Formula; System; Method; Remark; ¹⁷O HFC principal value A_ii (lowest in magnitude) [MHz]; ¹⁷O HFC principal value A_ii (second largest in magnitude) [MHz]; Largest-magnitude principal value of the ¹⁷O hyperfine tensor [MHz]; Core-polarization contribution to the ¹⁷O isotropic hyperfine coupling constant [MHz]
baddeleyite (ZrO2); substitutional sulfur impurity at the oxygen site (S_O), charge +3, spin 1/2, on the O site with 3 Zr at a mean 2.09 Å, about C1 symmetry, nucleus: O with 3 Zr at 2.11 to 2.27 Å and 1 S at 2.20 Å, 2.2 Å from the atom with the most spin; HSE06; this charge is never the stable one; -7.47; -8.34; -71.4; 17.5
monoclinic HfO2; substitutional cadmium impurity at the hafnium site (Cd_Hf), charge -1, spin 1/2, about C1 symmetry, nucleus: O with 2 Hf at 2.08 to 2.13 Å, 1 O at 2.39 Å and 1 Cd at 2.46 Å, with the most spin; HSE06; this charge is never the stable one; 65.2; 67.0; -264; 94.3
alpha-Al2O3; zinc-calcium pair (Zn_Al–Ca_Al), charge -1, spin 1/2, about C1 symmetry, nucleus: O with 2 Al at 1.84 to 1.90 Å, 1 Zn at 2.04 Å and 1 Ca at 2.12 Å, 2.2 Å from the atom with the most spin; HSE06; -; 0.39; -0.56; -211; 58.8